Computed values

- trigonal Pd2Ni (P-3m1): r²SCAN+SOC density of states within about 0.2 eV of the Fermi level 0.838 states/eV per atom, largest spin moment on one atom 1.109 μB, largest orbital moment on one atom, in size 0.070 μB
- orthorhombic Ni3Se2 (Cmcm), in the Ni3Te2 lattice: r²SCAN density of states within about 0.2 eV of the Fermi level 1.046 states/eV per atom
- orthorhombic ReFe2Si3 (Cmmm): GGA-PBEsol density of states within about 0.2 eV of the Fermi level 0.667 states/eV per atom, spin polarisation near the Fermi level -35.93 %, shear modulus (Hill average) 98.63 GPa, Young's modulus (Hill average) 252.3 GPa, largest spin moment on one atom 1.539 μB, magnetocrystalline anisotropy (positive for an easy axis) -0.233 meV/atom
- trigonal MgLu2S3 (P-3m1): PBEsol+U density of states within about 0.2 eV of the Fermi level 0.252 states/eV per atom
- Hf2ZrSe3Te3 (P3m1), on the lattice of Hf2TiSe3Te3: MS1 density of states within about 0.2 eV of the Fermi level 0.237 states/eV per atom
- monoclinic Ni3Ag2In (C2): DFT-LDA density of states within about 0.2 eV of the Fermi level 0.819 states/eV per atom
- trigonal Sn2S3Te (P3m1), uniaxially strained by -3% along [1-100]: SCAN density of states within about 0.2 eV of the Fermi level 0.269 states/eV per atom
- In4SnC2Te (P-6m2): TM density of states within about 0.2 eV of the Fermi level 0.312 states/eV per atom